First-principles data

With vdW-DF-cx, we obtain for a sheet of Bi2Se2Te a heat of formation of -0.25 eV atom⁻¹.
With PBEsol, we obtain for CoPtNi in P3m1 a heat of formation of 0.01 eV atom⁻¹.
Calculations on BaCaZrNbO6 in Amm2 (2 + 2 superlattice) with MACE-MPA-0 (machine-learned potential) yield a heat of formation of -3.09 eV atom⁻¹.
With PBE, we obtain for SnPbSi2CGe3 in No. 6 ((2,2) superlattice) a heat of formation of 0.34 eV atom⁻¹.